{"formula": "TiTa8", "sg": "I4/mmm, No. 139", "xc": "r²SCAN", "remark": "the magnetic order is undecided", "magnetic moment per atom [μB/atom]": 0.00}
{"formula": "Cu4SiP8", "sg": "I41/a, No. 88", "xc": "r²SCAN", "magnetic moment per atom [μB/atom]": 0.00}